Calculated properties

According to a mean-field microkinetic model on RPBE//rev-vdW-DF2 (worse than guessing on published processes), Ru grown by thermal ALD on Ru(10-15) with the Ru(Me-amd)2(CO)2/O3/H2 sequence (doses: 10 Pa for 2 s then 100 Pa for 10 s then 100 Pa for 10 s, with 5 s purges, Me-amd: N,N'-dimethylacetamidinate) (remark: this model missed its lab check; every site acts as a step edge in the model; the precursor already loosens a ligand as it lands; the model has no sink for the precursor's carbon, so any that stays limits growth; no sign that the precursor is stable; near this end, growth that counts as self-limited may still rise with the dose) has a T_max of the ALD window (temperature scan from 50 to 400 °C) of 200 °C.